First-principles data

- Zn<sub>8</sub>TeSe<sub>2</sub>S<sub>5</sub> (P-42m, No. 111): r²SCAN misfit strain for the best simple symmetry-preserving match to GaAs(001) 2.0 %